r²SCAN gives D019 Co3Pt (space group P63/mmc) a shear modulus of 97 GPa and a Young's modulus of 255 GPa.
r²SCAN gives spinel CdAl₂O₄ (space group Fd3̄m) a shear modulus of 72 GPa and a Young's modulus of 192 GPa.
r²SCAN gives cubic Cu₃Ga (space group Fm3̄m) a shear modulus of 34 GPa and a Young's modulus of 94 GPa.
r²SCAN+rVV10 predicts that I-Cu2MoS4 (space group I-42m) has a shear modulus of 22 GPa and a Young's modulus of 54 GPa.
r²SCAN gives orthorhombic Hf₈RuTe₆ (space group Pmmn) a shear modulus of 39 GPa and a Young's modulus of 97 GPa.
r²SCAN gives monoclinic BaSc₂Si₃O₁₀ (space group P2₁/m) a shear modulus of 58 GPa and a Young's modulus of 150 GPa.
r²SCAN+U predicts that Cu6ScO8 (space group Fm-3m) has a shear modulus of 44 GPa and a Young's modulus of 121 GPa.
r²SCAN predicts that Ti3Al2 (space group R-3m) has a shear modulus of 61 GPa and a Young's modulus of 155 GPa.
r²SCAN gives orthorhombic SrMg₄Pd (space group Pmma) a shear modulus of 19 GPa and a Young's modulus of 49 GPa.
r²SCAN+U predicts that monoclinic Cu₂Ti₃O₈ (space group C2/m) has a shear modulus of 67 GPa and a Young's modulus of 175 GPa.
r²SCAN+rVV10 predicts that monoclinic ordered Cd₀.₅Zn₀.₅Te₀.₂₅Se₀.₇₅ (space group C2) has a shear modulus of 20 GPa and a Young's modulus of 54 GPa.
r²SCAN predicts that rhombohedral Y₂CS (space group R3̄m) has a shear modulus of 80 GPa and a Young's modulus of 194 GPa.
r²SCAN predicts that CaMnSe2 (space group P-4m2) has a shear modulus of 7 GPa and a Young's modulus of 20 GPa.
r²SCAN gives monoclinic Te₂O₅ (space group P2₁) a shear modulus of 45 GPa and a Young's modulus of 105 GPa.
r²SCAN+U predicts that monoclinic FeNbO₄ (space group C2/m) has a shear modulus of 61 GPa and a Young's modulus of 165 GPa.
r²SCAN predicts that YCoSn (space group Pnma) has a shear modulus of 51 GPa and a Young's modulus of 126 GPa.
r²SCAN gives orthorhombic BaPd₃Sn (space group Imma) a shear modulus of 27 GPa and a Young's modulus of 72 GPa.
r²SCAN+U predicts that monoclinic Gd₂MoO₆ (space group C2/c) has a shear modulus of 55 GPa and a Young's modulus of 143 GPa.
r²SCAN gives orthorhombic MoNiB₂ (space group Pnma) a shear modulus of 161 GPa and a Young's modulus of 405 GPa.
r²SCAN predicts that Zr5NbC6 (space group C2/m) has a shear modulus of 185 GPa and a Young's modulus of 444 GPa.
PBEsol predicts that orthorhombic La₂CdGe₃ (space group Pnma) has a shear modulus of 40 GPa and a Young's modulus of 101 GPa.
r²SCAN gives orthorhombic Ba₄Ti₃O₁₀ (space group Fmm2) a shear modulus of 56 GPa and a Young's modulus of 143 GPa.
r²SCAN+U predicts that triclinic Cu₇Mn₁₁O₂₄ (space group P1) has a shear modulus of 58 GPa and a Young's modulus of 157 GPa.
r²SCAN predicts that cubic Tl₂SnCl₆ (space group Fm3̄m) has a shear modulus of 9 GPa and a Young's modulus of 23 GPa.
r²SCAN+rVV10 gives Sc4C3 (space group I-43d) a shear modulus of 74 GPa and a Young's modulus of 185 GPa.
r²SCAN predicts that monoclinic ordered Mg₀.₄Cd₀.₂Zn₀.₄Te (space group C2) has a shear modulus of 17 GPa and a Young's modulus of 46 GPa.
r²SCAN predicts that orthorhombic ZnBe₂Te₃ (space group Imm2) has a shear modulus of 36 GPa and a Young's modulus of 88 GPa.
r²SCAN+rVV10 gives Y3SiTe2 (space group Immm) a shear modulus of 42 GPa and a Young's modulus of 105 GPa.
r²SCAN+rVV10 gives orthorhombic Er₂GaS (space group Cmcm) a shear modulus of 59 GPa and a Young's modulus of 146 GPa.
r²SCAN+rVV10 gives rhombohedral Na₂Ge(OH)₆ (space group R3̄) a shear modulus of 25 GPa and a Young's modulus of 62 GPa.
r²SCAN+U+rVV10 predicts that orthorhombic LiAlTiO₄ (space group Imma) has a shear modulus of 93 GPa and a Young's modulus of 234 GPa.
r²SCAN+U predicts that hollandite-type MnO₂ has a shear modulus of 51 GPa and a Young's modulus of 136 GPa.